First-principles data

Calculations on Gd3N2S in P-3m1 with r2SCAN meta-GGA yield an average Bader volume of Gd of 16.0 Å3, an average Bader volume of N of 16.0 Å3 and an average Bader volume of S of 24.2 Å3. With r2SCAN meta-GGA, we obtain for Cr4RhIr3 in Pmma, no. 51 an average Bader volume of Cr of 9.7 Å3, an average Bader volume of Rh of 15.9 Å3 and an average Bader volume of Ir of 18.0 Å3. With r2SCAN meta-GGA, we obtain for CaB3O4(OH)3·H2O in P21 an average Bader volume of Ca of 12.0 Å3, an average Bader volume of H of 1.7 Å3, an average Bader volume of B of 1.3 Å3 and an average Bader volume of O of 14.3 Å3. With r2SCAN meta-GGA, we obtain for Sc3ZrIn in C2/m, no. 12 an average Bader volume of Sc of 16.1 Å3, an average Bader volume of Zr of 33.2 Å3 and an average Bader volume of In of 35.9 Å3. Calculations on NiPdTe3 in Cmc21, no. 36 with r2SCAN meta-GGA yield an average Bader volume of Ni of 13.0 Å3, an average Bader volume of Pd of 17.9 Å3 and an average Bader volume of Te of 27.4 Å3. With r2SCAN+rVV10, we obtain for Ca6As2PN in P21/c, no. 14 an average Bader volume of Ca of 15.1 Å3, an average Bader volume of As of 47.5 Å3, an average Bader volume of P of 38.1 Å3 and an average Bader volume of N of 22.7 Å3. Calculations on Co3Sn4 in R-3m with r2SCAN meta-GGA yield an average Bader volume of Co of 14.4 Å3 and an average Bader volume of Sn of 21.4 Å3. With r2SCAN meta-GGA, we obtain for Mg5AgAu2 in Pbam, no. 55 an average Bader volume of Mg of 6.6 Å3, an average Bader volume of Ag of 35.5 Å3 and an average Bader volume of Au of 39.5 Å3. Calculations on SrNiP in P63/mmc, no. 194 with r2SCAN meta-GGA yield an average Bader volume of Sr of 18.3 Å3, an average Bader volume of Ni of 17.0 Å3 and an average Bader volume of P of 24.2 Å3. With r2SCAN+rVV10, we obtain for La5InTe4 in I4/m an average Bader volume of La of 25.2 Å3, an average Bader volume of In of 44.0 Å3 and an average Bader volume of Te of 43.0 Å3. With r2SCAN meta-GGA, we obtain for CaIr3Si2 in Imma, no. 74 an average Bader volume of Ca of 12.8 Å3, an average Bader volume of Ir of 21.5 Å3 and an average Bader volume of Si of 9.5 Å3. With r2SCAN+U+rVV10, we obtain for Mn3SeI7 in P3m1, no. 156 an average Bader volume of Mn of 12.6 Å3, an average Bader volume of Se of 31.9 Å3 and an average Bader volume of I of 40.4 Å3. Calculations on Rb2PbHg2Te4 in C2/m with r2SCAN+rVV10 yield an average Bader volume of Rb of 30.1 Å3, an average Bader volume of Pb of 26.6 Å3, an average Bader volume of Hg of 27.3 Å3 and an average Bader volume of Te of 45.8 Å3. With r2SCAN+rVV10, we obtain for KSb2Se4 in P-1 an average Bader volume of K of 22.5 Å3, an average Bader volume of Sb of 24.6 Å3 and an average Bader volume of Se of 33.1 Å3. With r2SCAN meta-GGA, we obtain for Ti3RhN in Pm-3m, no. 221 an average Bader volume of Ti of 10.0 Å3, an average Bader volume of Rh of 26.7 Å3 and an average Bader volume of N of 10.9 Å3. Calculations on Sr6Au5Sb in Immm, no. 71 with r2SCAN meta-GGA yield an average Bader volume of Sr of 19.8 Å3, an average Bader volume of Au of 36.5 Å3 and an average Bader volume of Sb of 43.5 Å3.